First-principles data

Crystal & Symmetry & Case & Theory & Remark & Surface formation energy [J m⁻²] \\
\hline
AlB$_{2}$P$_{3}$(11$\bar{2}$0) & P3m1 & 5.1 Å thin film & DFT-PBEsol & doubtful: it includes the strain energy of another functional's geometry & 1.18 \\
FeCu(110) & P4/mmm & 3.5 Å thin film & MACE-MPA-0 (machine-learned potential) & - & 1.74 \\
ZrSnTe(100) & P4/nmm & 10.3 Å thin film & DFT-PBE & - & 0.84 \\
indium monoantimonide(010) & Pmmn & 6.1 Å thin film & DFT (LDA) & doubtful & 0.42 \\
Sc4AlN5 & C2/m & (100) surface, 13.5 Å film & DFT-PBEsol & - & 3.59 \\
PtPdSi$_{2}$(100) & Pmn2$_{1}$ & 3.5 Å thin film & DFT-PBEsol & - & 1.43 \\
AgCuAl2 & R3m & (11-20) surface, 4.3 Å film & DFT-PBEsol & doubtful: it includes the strain energy of another functional's geometry & 1.41 \\
CuAl$_{3}$(110) & P4/mmm & 5.9 Å thin film & SevenNet-0 (machine-learned potential) & - & 0.77 \\
HfPdAl(110) & F$\bar{4}$3m & 6.5 Å thin film & DFT-PBEsol & - & 1.75 \\